When BaAlGe [No. 187] (at the r2SCAN equilibrium geometry) is calculated with GGA-PBEsol (remark: the lattice has imaginary phonons at 295 K in one or more functionals), the mean Fermi velocity is 5.00 ×10⁵ m/s.
When Ir(111) with a quarter monolayer of N is calculated with r2SCAN+rVV10 (remark: the added element's arrangement is assumed), the work function is 5.80 eV.
We ran r2SCAN ΔSCF on r2SCAN+rVV10 geometries on a surface Ge atom (bonded to 3 Ge; 0.8 Å below the surface's top heavy atom; one of 4 alike) of bare Ge(100) slab with p(2×2) dimer buckling (remark: a 3p hole stands in for the 3d one; less sure, as electrons probably drifted into a level that the hole pulls down) and found that its core-level Ge 3d5/2 binding energy (from the vacuum level, calibrated to one measured line) is 33.86 eV, its core-level Ge 3d5/2 binding-energy shift (relative to the substrate's own line) is 0.06 eV and its final-state (screening) part of the Ge 3d5/2 shift (relative to the substrate's own line) is -0.25 eV.
When the aqueous protolytic equilibrium [NbO(OH)(H₂O)₄]²⁺ ⇄ [NbO(OH)₂(H₂O)₃]⁺ + H⁺ is calculated with ωB97M-V/SMD//B3LYP-D4 with 12 explicit outer waters (remark: this method missed its lab check; the method's mean absolute error on like measurements is 1.6 log units), the pKa at 25 °C is -0.3 and the standard Gibbs energy of reaction at 25 °C is -1.6 kJ/mol.
When the gas-phase reaction Ta((CH₃)₃CN)(N(CH₃)₂)3 + N₂H₄ → Ta((CH₃)₃CNH)(N(CH₃)₂)3(NH₂NH) is calculated with transition-state theory with Eckart tunneling on ωB97M-V//ωB97X-D3(BJ) (remark: not checked against measurements; may be far slower at low pressure), the log10 of the reaction probability per collision (100 °C, high-pressure limit) is -12.1, the log10 of the reaction probability per collision (200 °C, high-pressure limit) is -10.8, the log10 of the reaction probability per collision (300 °C, high-pressure limit) is -9.9 and the log10 of the reaction probability per collision (400 °C, high-pressure limit) is -9.2.
We ran GGA-PBEsol on Cu substituting for Al at the Σ5 (310)[001] symmetric tilt grain boundary in L12 Al3Sc (one solute atom per 1.06 nm²) (remark: not checked against measurements) and found that its Rice-Wang change in the work of separation per solute atom (negative if embrittling) (solute at its most stable site on either fracture surface) is 0.38 eV.
When a shorted capacitor of polar (Pca21) Hf0.5Zr0.5O2 (001) between Mo(110) electrodes (8 cation planes thick, ordered alloy, bcc Mo strained to fit the film, abrupt single-domain model, polarization counted from cubic fluorite, with 1/6 O removed for each outermost cation at its top interface, polarized toward the top interface, at the interface that the polarization points toward) is calculated with r2SCAN+rVV10 (remark: not checked against measurements; the film reconstructed here), the distance from the film's outermost cations to the electrode's first plane is 2.52 Å, the buckling of the electrode's first plane is 0.32 Å, the Bader charge of the nearer half of the electrode is -0.78 e/nm², the mean Bader charge of the film's outermost O is -1.27 e and the greatest height of the film's O beyond its outermost cations is 0.81 Å.
When interstitial hydrogen in a monoclinic HfO₂(001) stack between TaN(001) electrodes (1.8 Å from the outermost electrode layer at interface 1, areal density 7.5×10¹³ cm⁻²) is calculated with GGA-PBEsol (remark: one site in one model; includes a wider rearrangement of the stack; not checked against measurements), the formation energy at the electrode's Fermi level (against H2 molecules) is -0.80 eV.
When the C_N-Vac_N associate in disilicon dinitride oxide (Si₂N₂O) [No. 36] (charge +3, spin 1/2, about C1 symmetry, nucleus: Si with 1 O at 1.61 Å, 2 N at 1.71 to 1.72 Å and 1 C at 1.81 Å, 1.81 Å from the atom with the most spin) is calculated with HSE (remark: the isotropic part lacks core polarization), the principal ²⁹Si hyperfine value (smallest in size) is 28.2 MHz, the principal ²⁹Si hyperfine value (middle in size) is 30.2 MHz and the principal ²⁹Si hyperfine value (largest in size) is 32.0 MHz.
When Ru(tmm)(CO)₂* → Ru(CO)₂* + tmm* on the Ru(101̄5) surface (tmm: trimethylenemethane) is calculated with r2SCAN+rVV10//rev-vdW-DF2 (remark: the same calculation in rev-vdW-DF2 missed its lab check; the saddle is mainly another motion than the bond's breaking), the activation barrier from the adsorbed reactant is 0.30 eV.
We ran r2SCAN+rVV10 on a free-standing (110)-oriented film of polar orthorhombic HfO₂ (Pmn21, 5 cation layers thick) (H₂O adsorbed on both surfaces at 2 per 47 Å² each, indexed to lattice parameters 3.4, 5.1 and 3.8 Å) (remark: not checked against measurements) and found that its energy relative to the bulk monoclinic (P21/c) phase and free H2O at 0 K is 267.5 meV per cation and its energy of the crystal that it was cut from relative to the bulk monoclinic (P21/c) phase is 109.9 meV per cation.
When the aqueous cleavage of the Si-O bond of SiF-O at a corner of the cube Si8O12, whose other corners bear H (a cluster model of SiO2) by water (associative pathway in pure water, 3 extra explicit H2O) is calculated with ωB97M-V/SMD//B3LYP-D4 (remark: this method missed its lab check; in ωB97M-V/SMD it lies below a neighboring minimum, so is no barrier from that side), the Gibbs energy of the second transition state relative to the separated reactants (H transfer, 25 °C) is 22.2 kJ/mol.